## Sc3Mg6ReAu8Sn9 (space group Imm2), (1 0 0) slab
RPBE results
ΔE_H (RPBE): -0.11 eV
ΔE_S (RPBE): -0.89 eV
RPBE adsorption energy difference E_ads(H) − E_ads(S): 0.77 eV

## ZrTa2Ga2C2 (space group P6_3/mmc), (0001) slab, slab: large
RPBE results
ΔE_H (RPBE): -0.54 eV

## Ba4RuO5 (space group Immm), (001) surface, slab: large
RPBE results
ΔE_H (RPBE): -0.05 eV
CO adsorption energy using the revised PBE functional of Hammer, Hansen and Nørskov: -0.85 eV
RPBE adsorption energy of H relative to that of CO: 0.81 eV

## W5TcAs12 (space group P1), (001) surface
RPBE results
ΔE_H (RPBE): -0.09 eV
OH adsorption energy using the revised PBE functional of Hammer, Hansen and Nørskov: 0.28 eV
RPBE adsorption energy of H relative to that of OH: -0.37 eV

## Ni2VPb (space group I4/mmm), (0 0 1) slab, slab: large
RPBE results
ΔE_H (RPBE): -0.14 eV
OH adsorption energy using the revised PBE functional of Hammer, Hansen and Nørskov: 0.75 eV
RPBE adsorption energy of H relative to that of OH: -0.89 eV

## BaIrSi (space group P4/nmm), (0 0 1) slab
RPBE results
ΔE_H (RPBE): -0.16 eV
CO adsorption energy using the revised PBE functional of Hammer, Hansen and Nørskov: -1.07 eV
RPBE adsorption energy of H relative to that of CO: 0.91 eV

## MnNi6Ge6 (space group P6/mmm), (10-11) slab, slab: large
RPBE results
ΔE_H (RPBE): -0.29 eV
CH3 adsorption energy using the revised PBE functional of Hammer, Hansen and Nørskov: 0.84 eV
RPBE adsorption energy of H relative to that of CH3: -1.12 eV

## ThCoGe2 (space group Immm), (1 0 5) slab
RPBE results
ΔE_H (RPBE): -0.15 eV

## Cu2HgSnTe4 (space group I-42m), (1 0 2) slab
RPBE results
ΔE_H (RPBE): 0.07 eV

## CuCo4Pd2Te12 (space group C2/m), (0 0 1) slab
RPBE results
ΔE_H (RPBE): 0.40 eV

## Pt2Nb4N3 (space group P-3m1), (0001) surface, slab: large
RPBE results
ΔE_H (RPBE): 0.12 eV
OH adsorption energy using the revised PBE functional of Hammer, Hansen and Nørskov: 0.79 eV
RPBE adsorption energy of H relative to that of OH: -0.67 eV

## LiNi16Si24Te8 (space group P3m1), (0001) slab
RPBE results
ΔE_H (RPBE): 0.72 eV

## LaThCN (space group P4/nmm), (0 0 1) slab, slab: large
RPBE results
ΔE_H (RPBE): -0.19 eV

## ScPtGe (space group Pnma), (1 0 1) slab
RPBE results
ΔE_H (RPBE): -0.27 eV
CH3 adsorption energy using the revised PBE functional of Hammer, Hansen and Nørskov: 0.73 eV
RPBE adsorption energy of H relative to that of CH3: -0.99 eV

## K16Cd8OTe15 (space group P-1), (0 1 0) slab
RPBE results
remark: relaxed again to a volume 14% larger than its try's
ΔE_H (RPBE): 1.84 eV

## V5Si6As4 (space group Cmm2), (0 0 1) slab, slab: large
RPBE results
ΔE_H (RPBE): -0.19 eV
ΔE_S (RPBE): -1.16 eV
RPBE adsorption energy difference E_ads(H) − E_ads(S): 0.97 eV

## Ge9Sb2 (space group Pmma), (0 0 1) slab
RPBE results
ΔE_H (RPBE): -0.20 eV
OH adsorption energy using the revised PBE functional of Hammer, Hansen and Nørskov: -0.24 eV
RPBE adsorption energy of H relative to that of OH: 0.03 eV

## CoTe3 (space group Pnnm), (1 1 0) slab, slab: large
RPBE results
ΔE_H (RPBE): 0.05 eV

## Hf2ZrSn2N2 (space group P63/mmc), (0001) surface, slab: large
RPBE results
ΔE_H (RPBE): 0.33 eV

## Li2ThGe2 (space group I4/mmm), (001) surface
RPBE results
ΔE_H (RPBE): -1.01 eV
NH adsorption energy using the revised PBE functional of Hammer, Hansen and Nørskov: -0.75 eV
RPBE adsorption energy of H relative to that of NH: -0.26 eV

## Mg4Ir7Ge6 (space group Im-3m), (1 1 1) slab
RPBE results
ΔE_H (RPBE): -0.55 eV
OH adsorption energy using the revised PBE functional of Hammer, Hansen and Nørskov: -0.21 eV
RPBE adsorption energy of H relative to that of OH: -0.34 eV

## LiIr2Sn2Ge2 (space group R-3m), (0001) slab
RPBE results
ΔE_H (RPBE): 0.07 eV
COOH adsorption energy using the revised PBE functional of Hammer, Hansen and Nørskov: 0.13 eV
RPBE adsorption energy of H relative to that of COOH: -0.06 eV

## Mn3O (space group P4/nmm), (1 1 3) slab
RPBE results
ΔE_H (RPBE): -0.34 eV
OH adsorption energy using the revised PBE functional of Hammer, Hansen and Nørskov: -1.11 eV
RPBE adsorption energy of H relative to that of OH: 0.77 eV

## Cr2MnC2 (space group Pnma), (1 0 1) slab
RPBE results
ΔE_H (RPBE): -0.54 eV

## PdAu9Ta12N10 (space group Pm), (0 0 1) slab
RPBE results
ΔE_H (RPBE): 0.26 eV
OH adsorption energy using the revised PBE functional of Hammer, Hansen and Nørskov: 1.24 eV
RPBE adsorption energy of H relative to that of OH: -0.99 eV

## CoPd (space group Cmcm), (1 1 1) slab
RPBE results
ΔE_H (RPBE): -0.23 eV

## K3InO3 (space group C2/m), (11-1) surface
RPBE results
remark: relaxed again to a volume 13% larger than its try's
ΔE_H (RPBE): -0.30 eV

## Mg8TiHg7 (space group P4/mmm), (114) surface
RPBE results
ΔE_H (RPBE): -0.59 eV

## NiCuAl3 (space group P3m1), (11-20) surface
RPBE results
ΔE_H (RPBE): -0.20 eV
OH adsorption energy using the revised PBE functional of Hammer, Hansen and Nørskov: -1.07 eV
RPBE adsorption energy of H relative to that of OH: 0.87 eV

## MnFe3Ge4 (space group R3), (01-12) slab, slab: large
RPBE results
ΔE_H (RPBE): -0.13 eV
ΔE_S (RPBE): -0.96 eV
RPBE adsorption energy difference E_ads(H) − E_ads(S): 0.83 eV

## MgV10Cu7 (space group C2/m), (0 0 1) slab
RPBE results
ΔE_H (RPBE): -0.12 eV
OH adsorption energy using the revised PBE functional of Hammer, Hansen and Nørskov: -0.86 eV
RPBE adsorption energy of H relative to that of OH: 0.74 eV

## WAlSi (space group Fdd2)
RPBE results
ΔE_H (RPBE): -0.41 eV
ΔE_N (RPBE): -1.07 eV
RPBE adsorption energy difference E_ads(H) − E_ads(N): 0.66 eV